First-principles data

GaCu₂Y₂ (space group Immm) | PET-OMAD-S (machine-learned potential) | average volume per atom: 18.9 Å^3/atom
Fr2MgSeS (space group Ima2) | PET-MAD-S 1.6 (machine-learned potential) | average volume per atom: 36.5 Å^3/atom
AgMo₆ (space group Fmmm) | PET-OMat-S (machine-learned potential) | average volume per atom: 16.0 Å^3/atom
Y3Zn2Ag (space group P-3m1) | DFT-r2SCAN | average volume per atom: 23.1 Å^3/atom
InBaAs (space group Pnma) | r2SCAN+SOC | average volume per atom: 32.2 Å^3/atom
Mo₄WTa (space group Cmmm) | EAM (force field) | average volume per atom: 16.0 Å^3/atom
Al₂Zn₂Ce (space group I4/mmm) | SevenNet-0 (machine-learned potential) | average volume per atom: 19.2 Å^3/atom
HfMg₂O₄ (space group C2/m) | WC | average volume per atom: 12.9 Å^3/atom